Computed values

Formula & Symmetry & System & Method & Result \\
\hline
Ga$_3$N$_2$P & Amm2 & - & PBE+D3(BJ) & average volume per atom 14.3 Å³ per atom \\
Pb$_2$ZrSnO$_6$ & Fm$\bar{3}$m & lattice fixed to that of Ba$_2$ZrSnO$_6$ & WC & calculated lowest direct bandgap 2.343 eV \\